isolated slab with 8 metal-atom layers built from bulk P42/nmc HfO₂ in the (112) orientation, orientation given for a 3.6 × 3.6 × 5.2 Å bulk cell, each surface carrying 1 adsorbed H₂O per 36 Å²
functional: r²SCAN+rVV10
remark: not checked against measurements; it may have no barrier to the lower form; only metastable
mean cation q_Bader (cation layer 1 from the surface, two-face average): 2.63 e
mean cation q_Bader (cation layer 2 from the surface, two-face average): 2.64 e
mean cation q_Bader (cation layer 3 from the surface, two-face average): 2.68 e
mean cation q_Bader (cation layer 4 from the surface, two-face average): 2.67 e

(0001) slab in vacuum with 6 cation layers cleaved from bulk wurtzite GaN (space group P6_3mc), 2×2 cell, adsorbates: OH⁻ (positive face) and H⁺ (negative face), coverage 1 per 35 Å² on each face
functional: r²SCAN+rVV10
remark: not checked against measurements; without spin, though a triplet is lower in r2SCAN+rVV10; it may have no barrier to the lower form; only metastable
average Bader charge per cation in cation layer 1 from the P+ surface: 1.43 e
average Bader charge per cation in cation layer 2 from the P+ surface: 1.61 e
average Bader charge per cation in cation layer 3 from the P+ surface: 1.63 e
average Bader charge per cation in cation layer 4 from the P+ surface: 1.63 e
average Bader charge per cation in cation layer 5 from the P+ surface: 1.63 e
average Bader charge per cation in cation layer 6 from the P+ surface: 1.65 e